DFT results

Si• with Ge, O and Si back bonds near the interface of HfO2/SiO2 on Si0.75Ge0.25(001) coherently strained to Si, 0.6 Å into the Si0.75Ge0.25 from interface 1, the upper (001) face of Si0.75Ge0.25 against SiO2, total charge +1, reaction: Si-H → H in one of that atom's back bonds | HSE (remark: one path at one site in one model; the end is hardly a minimum; this method missed its lab check) | final-state total energy relative to the neutral passivated site plus a hole at the Si0.75Ge0.25 valence-band edge 2.05 eV